Within DFT (r2SCAN), PaNi (P2_1/m, No. 11) is found to have a magnetization M of 0.00 μ_B/atom.
La2FeVO6 (P21/c) was studied in r2SCAN+U, where its atomic volume equals 12.2 A^3/atom.
Mn2PdBi2 (F-43m, No. 216) was studied in r2SCAN+rVV10, where its atomic volume equals 22.7 A^3/atom.
Within r2SCAN+rVV10, TiSn2As4 (P21/m) is found to have an enthalpy of formation of -0.27 eV/atom.
Within r2SCAN+rVV10, Na2TeI6 (Fddd, No. 70) is found to have a magnetization M of 0.00 μ_B/atom.
Cu2Hg2O5 (P-1, No. 2) was studied in r2SCAN+rVV10, where its crystal density equals 8.04 g/cm3, its ΔE vs. competing phases equals 88 meV per atom and its cohesive energy equals 3.16 eV/atom.
Within r2SCAN+U, SrCr2O4 (Pnma, No. 62) is found to have a bulk modulus B of 183 GPa.
Within r2SCAN+rVV10, ScC3Bi4 (R3m, No. 160) is found to have a crystal density of 8.14 g/cm3, a ΔE vs. competing phases of 63 meV per atom, a cohesive energy of 4.84 eV/atom and a DOS at the Fermi level of 0.18 per eV per atom.
a (1 0 1)-oriented Mo3Mn surface (P4/mmm, No. 123) was studied in DFT (r2SCAN), where its γ_surf equals 2.89 J m-2.
Co2InAlO6 (C2/m, No. 12) was studied in r2SCAN+U, where its atomic volume equals 10.4 A^3/atom.
Within DFT (r2SCAN), Mn2TiO6 (Pc, No. 7) is found to have a theoretical energy gap of 1.20 eV.
Co3MnF12 (P-1, No. 2) was studied in r2SCAN+U, where its crystal density equals 3.99 g/cm3 and its ΔE vs. competing phases equals 5 meV per atom.
PbScF7 (P-1, No. 2) was studied in DFT (r2SCAN), where its first-stage gravimetric F2 release capacity equals 4.9 %.
Li4Ni3Pd3Nb2O16 (P1, No. 1) was studied in r2SCAN+U, where its G-modulus equals 54 GPa and its E-modulus equals 140 GPa.
MgMn2Te3 (I-4m2) was studied in r2SCAN+rVV10, where its bulk modulus B equals 41 GPa.
V6NiGe (Pm-3, No. 200) was studied in DFT (r2SCAN), where its G-modulus equals 97 GPa and its E-modulus equals 251 GPa.
Within hybrid DFT (HSE06), HgGaTeSeI (Cm) is found to have a theoretical energy gap of 1.96 eV.
YCuAlP (P4/nmm) was studied in r2SCAN+rVV10, where its atomic volume equals 18.0 A^3/atom.
Within r2SCAN+rVV10, LaAlSiS5 (Fmmm) is found to have an atomic volume of 28.3 A^3/atom.
Within DFT (r2SCAN), ordered Ga0.5Al1.5O3 (P-3m1, No. 164) is found to have an atomic volume of 9.3 A^3/atom.
Within DFT (r2SCAN), a (01-18)-oriented Nb2Cr2C3 surface (R-3m, No. 166) is found to have a γ_surf of 1.78 J m-2.
Within r2SCAN+DMFT at 600 K with J = 0.65 eV and a fixed double counting, paramagnetic, Fe3CoAl4 (P4/mmm) (j: 0.65, double counting: fixed, bands: r2scan, kelvin: 600) is found to have an Eg (DMFT, paramagnetic) of 0.0 eV, a max. long-lived local moment mz (DMFT, PM phase) of 0.87 μB and a largest equal-time local moment ⟨m_z²⟩^(1/2) from dynamical mean-field theory (DMFT) of 1.76 μB.
NbTcCo (Imma, No. 74) was studied in DFT (r2SCAN), where its current spin polarization along the optimal direction equals 20 %, its largest altermagnetic band splitting equals 0.99 eV, its mean altermagnetic band splitting equals 0.187 eV and its E(lowest non-altermagnetic order) − E(lowest altermagnetic order) equals 41.4 meV per magnetic atom.
Fe3Cu5 (P4/mmm) was studied in DFT (r2SCAN), where its crystal density equals 8.61 g/cm3, its ΔE vs. competing phases equals 109 meV per atom, its cohesive energy equals 4.07 eV/atom and its DOS at the Fermi level equals 0.52 per eV per atom.